First-principles data

We ran HSE06 on r2SCAN geometries on an O atom (bonded to 2 In and 2 Zn; to 2 In and 1 Zn without the defect; 3.38 Å from the defect) at an O vacancy (charge 0; the missing O was bonded to 1 In, 1 Ga and 2 Zn; nearest metals In at 1.6 Å, Zn at 1.8 Å, Ga at 2.3 Å, Zn at 2.8 Å and Ga at 3.4 Å) in a-InGaZnO4 (cooling rate 270 K/ps) (remark: such values missed their lab check; a learned potential made the glass) and found that its nuclear quadrupole coupling constant C_Q of ¹⁷O is 3.11 MHz.